DFT results

monoclinic hafnium oxide (space group P21/c), Al(Hf)–La(Hf) center, charge -1, spin 1/2, about C1 symmetry, nucleus: Hf with 7 O at 2.02 to 2.30 Å, 3.59 Å from the atom with the most spin by HSE06 (remark: this charge is never the stable one) -> N↑ − N↓ in the atom's Voronoi cell -0.001 electrons, d contribution to the site's PAW-sphere spin magnetisation -0.002 electrons
4H-silicon carbide (space group P63mc), O(C)–Ti(Si) center, 4H polytype, charge +1, spin 1/2, on the hexagonal site of C and the quasi-cubic site of Si, about Cs symmetry, nucleus: Si with 4 C at 1.85 to 1.91 Å, 3.23 Å from the atom with the most spin, mean of 2 alike by r²SCAN on HSE06 geometries -> N↑ − N↓ in the atom's Voronoi cell 0.008 electrons